* CaMgBiH (No. 129): PBEsol bulk modulus 40 GPa
* half-Heusler YPdSb: MS1 volume 23.4 Å³ per atom
* BeAg2PbS4 (I-4): HSE06 mean electron effective mass 0.18 electron masses
* ordered Mg0.2Zn0.8S0.6Te0.4 (No. 44): vdW-DF-C09 hole mass (harmonic mean over directions) 0.597 m_e
* In2Al2PSb3 (Pmm2): MACE-MPA-0 (machine-learned potential) shear modulus (Hill average) 21.99 GPa, Young's modulus (Hill average) 57.69 GPa, highest zone-centre vibration of the computed cell 374.9 cm⁻¹, Poisson's ratio (Hill average) 0.311, Vickers hardness (empirical estimate) 3.321 GPa, longitudinal speed of sound in a polycrystal 4.138 km/s
* Na2ScCl5 (No. 123): PBEsol theoretical smallest direct gap 3.196 eV
* titanium dioxide-II (No. 60): revM06 theoretical smallest direct gap 6.356 eV [lab value: TiO2 (anatase, I41/amd): smallest direct gap 3.5 eV]
* Cu2InScSe3S (No. 1): SevenNet-0 (machine-learned potential) volume 24.3 Å³ per atom
* ScNbV2P2 (I4mm): r²SCAN+SOC volume 14.6 Å³ per atom
* MoC (P21/m): PBEsol volume 10.8 Å³ per atom
* AgInAu2 (No. 25): optB88-vdW (remark: doubtful: it includes the strain energy of another functional's geometry) formation energy -0.07 eV per atom
* ZnAu2Sn (No. 225), using the MgAu2Sn cell parameters: r²SCAN+rVV10 density of states within about 0.2 eV of the Fermi level 0.375 states/eV per atom, mean Fermi velocity 12.03 10⁵ m/s
* NaLiAgSb (No. 216): HSE06 (remark: doubtful: it includes the strain energy of another functional's geometry) formation energy -0.45 eV per atom
* Ru2W3C2N3 (No. 187): SCAN net magnetic moment 0.19 μB per atom
* ordered Cd0.5Zn0.5S (No. 160): r2SCAN lowest optical phonon at the zone centre (negative if imaginary) 34.15 cm⁻¹, mean electronic relative permittivity 5.512, long-wavelength refractive index (mean over directions) 2.348
* Sr2CaSSe2 (No. 15): r2SCAN static dielectric constant 11.3